Calculated properties

r²SCAN+rVV10 run on hydroxylated wz-ZnO(0001) (5.6 μ-OH nm⁻²), Si atom (bonded to N and 3 C) of intact adsorbed SiMe3(NMe2), coverage = 0.92/nm2 (remark: the slab has an unscreened polarization field; a bond of the surface opens) finished: bonded Si–N distance = 1.80 angstrom, distance from Si to its nearest bonded C neighbour = 1.86 angstrom, largest bonded Si–C distance = 1.87 angstrom, perpendicular height above the outermost heavy atom of the adsorbate-free substrate = 2.1 angstrom
r²SCAN on r²SCAN+rVV10 geometries run on SrTiO3 with an amorphous structure, reaction Ti-O + HF → Ti-F + H-O of one molecule with one Ti-O bond, for cleavage of one typical 1.8 Å bond between the Ti under attack (bound to 4 O) and the departing O (bound to 1 Ti and 3 Sr, at 109°, 114° and 124° to that bond) (remark: the same calculation in r2SCAN+rVV10 missed its lab check on reaction energies; a learned potential made the glass; other bonds change too; the search is unsure in glasses with a metal; the molecule falls apart with no barrier; the attacked bond doesn't fully break) finished: reaction energy relative to the gas-phase molecule and the pristine glass (negative = exothermic) = -0.78 eV
PBEsol on r²SCAN geometries run on RuSi (ruthenium monosilicide) in Pm-3m, solute Sc atoms, element-rich limits at μi = μi(pure element) or where a vacancy formation energy reaches zero, other compounds neglected (remark: the same calculation in r2SCAN missed its lab check; may not be converged with the cell's size; this route is in doubt) finished: equilibrium activation energy Q for diffusion via Ru vacancies in the Ru-rich limit, measured from its lowest-energy site = 7.86 eV, Q (V_Ru mechanism, equilibrium, Si-rich, from the most stable site) = 5.10 eV
HSE06 run on baddeleyite-type hafnium(IV) oxide, (C_O + La_Hf) complex, 3-coordinate O site, mean O–Hf bond length 2.08 Å, spin-only moments 0 μB (charge +3) and 1 μB (charge +2) (remark: it has rearranged away from the named sites; such energies were too low in their lab check) finished: vertical photoluminescence energy for electron capture at charge +3 = 1.37 eV, vertical defect-to-conduction-band transition energy, initial charge +2 = 4.19 eV
HSE06 run on wurtzite BeO in P63mc, B on Be's site next to B on Be's site, in its lowest form at each charge (remark: not checked against measurements) finished: relaxation volume in charge state 0 = 2.3 Å^3, slope of the defect formation energy versus biaxial strain in the (001) plane (tensile positive) for charge state 0 = -77 meV/%, dE_f/dε for uniaxial stress ∥ [100] (ε > 0 in tension, q = 0, min. over orientations) = -176 meV/%, maximum ∂E_form/∂ε over orientations, uniaxial tension along [100] with lateral relaxation, charge state 0 = 79 meV/%
r²SCAN+rVV10 run on wurtzite Al0.67Sc0.33N(0001) sandwiched between short-circuited Ru(0001) electrodes, 8 cation planes thick, ordered alloy with zigzag chains of the rarer cation, hcp Ru strained to fit the film, abrupt single-domain model, with 2/3 N added for each outermost cation at its top interface, polarized toward the top interface, at the interface that the polarization points toward (remark: not checked against measurements) finished: areal density of Al(film)–Ru(electrode) contacts = 3.6 per nm², shortest contact distance between film Al and electrode Ru atoms = 3.11 angstrom, mean interfacial bond length between film Al and electrode Ru = 3.15 angstrom
r2SCAN run on V_N–H complex near the SiO2/polar GaN interface, 3.9 Å inside GaN from interface 1, SiO2/GaN on the (0001) Ga face (remark: one site in one model; the passivant doesn't stay bonded at the defect; not checked against measurements) finished: binding energy of H relative to an interstitial H 4.8 Å into the GaN, EF at the VBM of GaN (positive = bound) = 0.90 eV, dissociation energy to interstitial H 4.8 Å inside the GaN, Fermi level at the middle of the GaN band gap = 0.90 eV
HSE06 on r²SCAN geometries run on amorphous In2O3, In atom (neighbours O at 2.14, 2.14, 2.16, 2.18 and 2.34 Å; H at 2.04 Å; nearest metal In at 3.14 Å; 2.04 Å from the defect) at an O vacancy holding one H (charge +1; as H on metal; the missing O was bonded to 4 In; nearest metals In at 2.2 Å, In at 2.3 Å, In at 2.3 Å, In at 2.6 Å and In at 3.9 Å) (remark: such values missed their lab check, which had only other elements; a learned potential made the glass) finished: ¹¹⁵In quadrupolar coupling constant C_Q = 116 MHz, asymmetry parameter of the nuclear quadrupole interaction = 0.72
r2SCAN run on zinc-blende gallium monophosphide in F-43m, point defect Ta_Ga, charge +2, atom: P with 1 Ta at 2.39 Å and 3 Ga at 2.44 Å, 2.4 Å from the defect finished: ground-state q_Bader(P) = -0.93 e, change in P Bader charge relative to the perfect crystal = -0.13 e
HSE06 on r²SCAN geometries run on a-In-Zn-O (cation ratio In:Zn = 5:1), In atom (bonded to 4 O and 1 H; to 5 O without the defect; 1.94 Å from the defect) at an O vacancy holding one H (charge +1; as H on metal; the missing O was bonded to 3 In; nearest metals In at 1.9 Å, In at 2.0 Å, In at 2.1 Å, Zn at 3.5 Å and In at 3.5 Å) (remark: such values missed their lab check, which had only other elements; a learned potential made the glass) finished: ¹¹⁵In quadrupolar coupling constant C_Q = -182 MHz
harmonic transition-state theory on optB88-vdW//rev-vdW-DF2 run on dissociation of adsorbed CH3F into adsorbed CH3 and F on the Co/Si-terminated CoSi2(110) surface (remark: the same calculation in rev-vdW-DF2 missed its lab check on barriers) finished: log10 of the rate constant of the forward reaction in s⁻¹ at 200 °C = 4.5, log10 of the rate constant of the forward reaction in s⁻¹ at 300 °C = 6.0, log10 of the rate constant of the forward reaction in s⁻¹ at 400 °C = 7.0, log10 of the reverse rate constant in s⁻¹ at 300 °C, per site at unit coverages = -9.6, log10 of the reaction probability per gas-surface collision at 300 °C = -6.0
PBEsol run on α-cristobalite SiO2(101) slab bearing 4.9 single silanols (≡Si-OH) per square nanometer of surface, band of the Si-O stretch of OH bonded to Si (mixed with the motion of the slab's own bonds; bend of OH bonded to Si; 2 modes per cell) at the reacting site before the step O-SiMe3* + InMe3 → O-InMe2* + SiMe4 (earlier: SiMe3(NMe2) binds at O-H and loses NMe2 as HNMe2), lateral cell size 1.6 nm² finished: average bond length for the stretching mode = 1.634 angstrom
r2SCAN run on Ni diffusion along the coincident-site Rh(111)/Si3N4(0001) heterointerface (β-Si3N4), commensurate 25:3 interface supercell, rotated 30°, Si3N4 strained 2%/2% (remark: this method missed its lab check; an idealized interface) finished: Q ∥ [-101] (incl. any defect formation) = 2.68 eV, Q ∥ [1-21] (incl. any defect formation) = 2.68 eV, minimum activation energy over directions, referenced to bulk diffusion = -0.76 eV, ΔQ + E_seg for the direction of lowest activation energy, with ΔQ = Qgb − Q_bulk = -1.09 eV
r²SCAN + T-matrix and Boltzmann transport run on monoclinic gallium sesquioxide, point defect Al_i, charge state +3, free-carrier scattering neglected, defect concentration 1 × 10²⁰ cm⁻³ (remark: this method missed its lab check on dopants that give free carriers; the defect's scattering is probably a little low) finished: mean phonon scattering rate at 1.5 THz due solely to defect-induced IFC changes = 13 ns⁻¹, mean phonon scattering rate at 2 THz due solely to defect-induced IFC changes = 81 ns⁻¹, mean phonon scattering rate at 3 THz due solely to defect-induced IFC changes = 230 ns⁻¹, mean phonon scattering rate at 4 THz due solely to defect-induced IFC changes = 170 ns⁻¹, mean phonon scattering rate at 6 THz due solely to defect-induced IFC changes = 180 ns⁻¹
HISS run on substitutional carbon (C_O) near the interface in an amorphous Al2O3-on-InGaZn4O7 stack, both layers amorphous, at a depth of 0.3 Å in amorphous Al2O3 from interface 1 (remark: one site in one model; one charge is only metastable; the same calculation in HSE06 missed its lab check) finished: ε(0/-1) − E_VBM, a-InGaZn4O7 = 3.64 eV
PBEsol run on a 4-atom Sb cluster on bare ZrN(100), lowest form found, unreacted with the surface (remark: the same calculation in r2SCAN+rVV10 missed its lab check) finished: energy released per atom when isolated adatoms aggregate into the cluster (positive if exothermic) = -0.08 eV, average binding energy per atom of the supported cluster, free-atom reference (positive = bound) = 3.43 eV, ΔE of fission into supported clusters of size 2 and 2 = 1.11 eV
RPBE//rev-vdW-DF2 run on surface reaction CF3C(O)O_ads → CF3CO_ads + O_ads on single-crystal Rh(100) (remark: not checked against measurements) finished: surface reaction energy ΔE, each adsorbate in its own cell = 0.33 eV
transition-state theory on HSE06-D3(BJ)//r²SCAN+rVV10 with a CCSD(T) cluster correction run on Si(110):H (1 H per top Si), etch step H2O2(g) → H2O (near the surface, with no covalent bond to it) + O (on the site's own Si and its neighbour Si), with the surface's Si-Si (the named bond) parted (the first reaction of H2O2 near the Si-Si chain bond of (*Si)(*SiH)Si(OH)2; once the site has reacted with 1 H2O), periodic slab with a lateral area of 1.25 nm² (remark: r2SCAN+rVV10 missed its lab check on barriers; another bond may react more easily) finished: log10 of the elementary-step rate per free surface site in s⁻¹ from the gas at p = 1 Torr and T = 25 °C = -8.0, log10 of the elementary-step rate per free surface site in s⁻¹ from the gas at p = 1 Torr and T = 250 °C = -3.9, log10 of the elementary-step rate per free surface site in s⁻¹ from the gas at p = 1 Torr and T = 600 °C = -1.5, log10 k (k in s⁻¹, reaction from the adsorbed state, 25 °C) = -4.7, log10 k (k in s⁻¹, reaction from the adsorbed state, 250 °C) = 2.7, log10 k (k in s⁻¹, reaction from the adsorbed state, 600 °C) = 6.7
ωB97M-V//ωB97X-D3(BJ) run on gas-phase ligand exchange Ir(cod)Cp + Al(CH3)3 → Ir(CH3)(cod) + Al(CH3)2Cp, cod: 1,5-cyclooctadiene (remark: not checked against measurements) finished: 298 K reaction enthalpy = 180.5 kJ/mol, Gibbs free energy of reaction at 100 °C and 1 bar = 173.1 kJ/mol, Gibbs free energy of reaction at 200 °C and 1 bar = 170.7 kJ/mol, Gibbs free energy of reaction at 300 °C and 1 bar = 168.3 kJ/mol, Gibbs free energy of reaction at 400 °C and 1 bar = 165.7 kJ/mol
r²SCAN ΔSCF on r²SCAN+rVV10 geometries run on clean hexagonal 4H-SiC(11-20), surface C atom (bonded to H and 3 Si; level with the adsorbate-free surface's top heavy atom) beside reacted MeOH (split into CH3O (on Si) and H (on C)), coverage = 0.93/nm2 (remark: other products may be lower) finished: EB(C 1s) (adsorbate-free surface E_vac = 0, calibrated to one experimental line) = 288.82 eV, XPS chemical shift of C 1s from the substrate component = 1.01 eV, C 1s XPS shift due to initial-state effects, measured from the substrate's own peak = 0.75 eV, C 1s core-level shift from the substrate line (final-state part only) = 0.26 eV
r²SCAN ΔSCF on r²SCAN+rVV10 geometries run on OH-terminated anatase TiO2(001) (4.7 terminal OH nm⁻²), surface Ti atom (bonded to 5 O, and to O of the adsorbate; 1.6 Å below the adsorbate-free surface's top heavy atom) beside intact adsorbed O3, coverage = 0.78/nm2 (remark: the real surface's full reconstruction is left out; less sure for a transition metal in a compound) finished: XPS chemical shift of Ti 2p3/2 from the substrate component = -0.03 eV, Ti 2p3/2 XPS shift due to initial-state effects, measured from the substrate's own peak = -0.22 eV, Ti 2p3/2 core-level shift from the substrate line (final-state part only) = 0.19 eV
DD-PBE0 on HSE06 geometries run on HfZrO4 in Pc, Mg on Hf's site next to W on Hf's site, polar orthorhombic phase, Hf and Zr in alternate (001) planes, charge +1, spin 1/2, about C1 symmetry, nucleus: O with 1 Mg at 2.10 Å, 1 Hf at 2.28 Å and 1 Zr at 2.28 Å, with the most spin finished: a_iso(¹⁷O) = -44.8 MHz, uniaxial hyperfine constant b of the oxygen-17 nucleus (A∥ = a + 2b) = -127 MHz, ¹⁷O nuclear quadrupole coupling e²Qq/h = -14.6 MHz, ∫(ρ↑ − ρ↓) dV over the atom's Voronoi cell = 0.859 electrons
r²SCAN+rVV10 run on freestanding (10-10)-oriented film of wurtzite AlN (P63mc, 6 cation layers thick), 3×2, bare, 1 Lu for Al per cell (92 Å²), dopants in the cation layer just beneath the outermost one (remark: not checked against measurements) finished: mean change on doping in the bond vectors of cation layer 1, counted from the face near the dopants = 0.08 angstrom, mean change on doping in the bond vectors of cation layer 2, counted from the face near the dopants = 0.07 angstrom, mean change on doping in the bond vectors of cation layer 3, counted from the face near the dopants = 0.02 angstrom, mean change on doping in the bond vectors of cation layer 4, counted from the face near the dopants = 0.00 angstrom, mean change on doping in the bond vectors of cation layer 5, counted from the face near the dopants = 0.00 angstrom, mean change on doping in the bond vectors of cation layer 6, counted from the face near the dopants = 0.00 angstrom
r²SCAN on r²SCAN+rVV10 geometries run on adsorbate-free Ir (111) facet, Ir atom (bonded to 5 C, and to 3 Ir of the surface) of intact adsorbed (1,3-cyclohexadiene)(methylcyclopentadienyl)iridium, coverage = 0.98/nm2 (remark: partly dissociated, with a bond stretched by over 18%) finished: ground-state partial charge on Ir from Bader analysis = 0.37 e, Q_Bader of Ir (final state, incl. core-hole charge) = 0.17 e, ΔN_Bader of the adsorbate (core-hole state minus ground state, overestimates charge transfer) = 1.04